First-principles data

| Formula | Symmetry | Theory | Lowest Γ-point phonon frequency excluding acoustic modes (imaginary reported as negative) [cm⁻¹] |
|---|---|---|---|
| Sb<sub>2</sub>Te<sub>3</sub> | Fdd2 | PBEsol | 39.80 |